Simulation summary

Formula & Symmetry & Theory & Calculated band gap E$_g$ [eV] \\
\hline
BiSbS3 & Cm & HSE06+D3(BJ) & 0.8 \\